DFT results

Compound & System & Method & Remark & Result \\
\hline
a free-standing (110) film of 2 cation layers cut from tetragonal (P42/nmc) HfO2 & indexed on a 3.6 × 3.6 × 5.2 Å cell, with 2 H2O taken up on each face per 26 Å² cell & PBEsol on r2SCAN+rVV10 geometries & the same calculation in r2SCAN+rVV10 missed its lab check & surface energy (mean of both faces, relative to the crystal and free H2O at 0 K) -0.31 J/m² \\
amorphous Al2O3 bearing 7.2 OH groups per square nanometer & surface Al atom (bonded to 4 O, and to Cl of the adsorbate; 1.5 Å below the adsorbate-free surface's top heavy atom) beside reacted SiHCl3 (split into Cl2H2OSi (with OH from the slab, with no bond to the surface) and Cl (on Al)), θ = 0.90 nm⁻² & r2SCAN+rVV10 & one small patch, and a learned potential made the glass; the surface is metastable, as it has a lower form; other products may be lower & smallest bond length d(Al–O) 1.79 Å; maximum bond distance r_max(Al–O) 1.94 Å; bond length between surface Al and adsorbate Cl 2.16 Å \\